## gaseous Mo(EtCp)2H2, name: bis(ethylcyclopentadienyl)dihydridomolybdenum
ωB97M-V//ωB97X-D3(BJ) results
remark: the ion is at best metastable
contribution of molybdenum 4d atomic orbitals to the molecular orbital holding the excess electron in the relaxed anion: 63 %
contribution of carbon 2p atomic orbitals to the molecular orbital holding the excess electron in the relaxed anion: 32 %
RMS orbital radius of the additional electron in the relaxed negative ion: 1.9 Å